a study of an altermagnet's splitting in HSE06 (with r2SCAN's k-mesh correction) gives NaCuFe2Se4 (space group Cm) (remark: from a coarse k-mesh) an average altermagnetic splitting ⟨ΔE⟩ from HSE06 of 0.099 eV.
a test of r2SCAN+U+rVV10's magnetic order (no splitting calculated) predicts that Br<sub>5</sub>Mn<sub>4</sub>N (space group I-4, no. 82) has an average altermagnetic splitting ⟨ΔE⟩ from HSE06 of 0.000 eV.